Calculated properties

According to HSE03, SrMoS3 (Pm-3m) (at 3 GPa) has a density of states within about 0.2 eV of the Fermi energy of 0.440 states/eV per atom. According to GGA-PBEsol, Ca5MgTe5S (Cm) (+1.5% biaxial strain in the (100) plane) has a calculated minimum direct band gap of 1.954 eV.